Calculated properties

[harmonic transition-state theory on RPBE//rev-vdW-DF2] the reaction AlClI2* → AlI2* + Cl* on Al/Sc-terminated Al3Sc(111): log10 of the rate constant of the forward reaction in s⁻¹ at 200 °C = 10.4, log10 of the rate constant of the forward reaction in s⁻¹ at 300 °C = 10.8, log10 of the rate constant of the forward reaction in s⁻¹ at 400 °C = 11.1, log10 of the reverse rate constant in s⁻¹ at 300 °C, per site at unit coverages = 10.9, log10 of the reactive sticking coefficient at 300 °C = 0.0
[HSE06] monoclinic HfO2 in P21/c, no. 14, Cu replacing Hf, total magnetic moment 1 μB for q = 0 and 2 μB for q = -1, metastable configuration at q = -1 (remark: the same atoms are lower as another defect; the host also self-traps holes; such barriers missed their lab check, and real ones can be far lower): hole capture barrier Eb (classical, CCD, initial charge state q = -1) = 0.01 eV, Marcus barrier for valence-band hole capture by the -1 charge state = 0.00 eV